First-principles data

r2SCAN+D3(BJ) gives AlAs6BGaIn3 (Cm) an energy of mixing from GaAl4BAs6 and GaIn4BAs6 in the Cm structure of -14.27 meV/atom.